Computed values

crystal	symmetry	system	method	remark	calculated bandgap energy [eV]
KLiAu<sub>2</sub>S<sub>2</sub> (010)	Amm2, #38	14.7 Å thin film	r2SCAN meta-GGA	doubtful: the cells may differ in a second way, such as a distortion that only some of them made, so their differences needn't come from the stated change	1.9
SnSiO<sub>4</sub> (100)	Pmn2<sub>1</sub>, #31	6.0 Å thin film	PBE+D3(BJ)	doubtful: the cells may differ in a second way, such as a distortion that only some of them made, so their differences needn't come from the stated change	1.2
VCoB<sub>2</sub> (100)	I-4m2, #119	7.4 Å thin film	vdW-DF-cx	-	0.0
V<sub>2</sub>SbTeS (010)	P2<sub>1</sub>/m, #11	11.6 Å thin film	DFT (PBEsol)	-	0.0
CdZnSeTe	R3m	-	DFT (PBE)	-	0.7
monoclinic InAlGa2P4(010) slab	Cm	film thickness 7.9 Å	DFT (PBEsol)	-	1.7
phenacite-type trigermanium tetranitride (0001)	-	7.7 Å thin film	PBE+D3(BJ)	-	0.9
gamma-caesium lead triiodide (010)	Pnma, #62	7.3 Å thin film	HSEsol	-	3.5
TiGeO<sub>4</sub> (010)	Cmmm, #65	6.4 Å thin film	PW91	-	1.8
GaAl<sub>2</sub>AsSb<sub>2</sub> (11-20)	P3m1, #156	4.3 Å thin film	DFT (PBEsol)	-	1.6
Ge<sub>3</sub>Si (100)	P-4m2, #115	slab thickness 5.9 Å, H-passivated	DFT-LDA	-	1.5
Sc<sub>2</sub>Co	I4/mcm, #140	-	r2SCAN meta-GGA	-	0.0
RbLiO (11-20)	P6<sub>3</sub>/mmc, #194	3.4 Å thin film	PBE+D3(BJ)	-	0.7
PdCuIn<sub>4</sub>	I422, #97	-	DFT (PBE)	-	0.0
YSc<sub>2</sub>N<sub>3</sub>	Immm, #71	-	HSE03	-	0.7
yttrium hafnate	C2/m, #12	-	HSE03	-	5.7